crystal; system; method; remark; EB(C 1s) (adsorbate-free surface E_vac = 0, calibrated to one experimental line) [eV]
α-cristobalite SiO2(101) slab terminated by 2.4 Me3SiO and 2.4 OH groups per nm² of surface; "surface C atom (bonded to 3 H, and to N of the adsorbate; 0.4 Å below the adsorbate-free surface's top heavy atom) beside reacted N2O (turned into CH3N2O (with CH3 from the slab, on Si)), surface coverage 0.61 nm⁻²"; PBEsol ΔSCF on r²SCAN+rVV10 geometries; "its lab check passed, but had no case like this; one of several forms of this termination; other products may be lower"; 290.69